Calculated properties

VTi$_3$S$_4$Te$_4$ in P3m1, at the lattice parameters of VSn$_3$S$_4$Te$_4$
functional: r2SCAN+rVV10
total magnetic moment per atom: 0.10 μB/atom

HfCr$_4$Al$_3$ in P4/mmm, at the lattice parameters of TaCr$_4$Al$_3$
functional: hybrid DFT (HSE06)
total magnetic moment per atom: 1.36 μB/atom